Calculated properties

| Formula | Space group | Method | Remark | Mixing energy relative to TlGaSeTe and TlGaSeS in the Fmmm structure [meV per atom] |
|---|---|---|---|---|
| ordered TlGaSeTe₀.₅S₀.₅ | Fmm2 | DFT (PBEsol) | doubtful: the cell and its end members may not have kept one structure | 9.207 |